Computed values

A film with its surfaces parallel to the (110) planes of AlNi2Ta (about 13 Å thick, with Co for the outermost Ni) was studied in HSE06, where its calculated energy gap equals 0.00 eV.
The (001) surface of LuSn2 (space group Cmcm) (8.5 Å film) was studied in r2SCAN+SOC, where its work function equals 4.04 eV.